Crystal & Space group & Functional & Result \\
\hline
Mn7 O16 Si1 & Immm & r²SCAN+U & mean atomic volume 9 Å³/atom \\
Co2 Nb1 W1 & C2/m & r2SCAN meta-GGA & crystal density 12.07 g/cm³; decomposition energy (negative if stable) 56 meV/atom; E_coh 5.97 eV per atom; total DOS at the Fermi energy 0.81 per eV per atom \\
Mn2 Ni1 Pt1 Si2 & Pmc2_1 & r2SCAN meta-GGA & enthalpy of formation -0.6 eV per atom \\
B1 Ni1 O4 Y1 & Pnma & r²SCAN+U & calculated E_g 3.7 eV \\
orthorhombic molybdenum digermanide & - & r2SCAN meta-GGA & enthalpy of formation -0.1 eV per atom \\
BaGa12O19 (barium hexagallate) & P6_3mc & HSE06 hybrid DFT & calculated smallest direct band-gap energy E_g,dir 4.11 eV \\
Pt2IrO6 & Pnnm & r2SCAN meta-GGA & enthalpy of formation -0.7 eV per atom \\
Mg3 Mo1 & P-3m1 & r2SCAN meta-GGA & net spin moment 0.0 μ_B/atom \\